Calculated properties

When an O-vacancy defect with NH added, near the a-Al2O3/a-InGaZnO4 heterointerface (0.2 Å into the amorphous InGaZnO4 from interface 1) is calculated with r2SCAN (remark: one site in one model; a lower structure may be missing; the passivant doesn't stay bonded at the defect; includes a wider rearrangement of the stack; an unsure charge correction; not checked against measurements), the passivation reaction energy, atom exchange with N2 and H2 molecules, negative for an exothermic reaction, with the Fermi level at mid-gap of amorphous InGaZnO4 is 0.72 eV and the passivation reaction energy using NH3 as the source and giving off H2 (negative for exothermic), with EF at mid-gap of amorphous InGaZnO4 is 1.71 eV.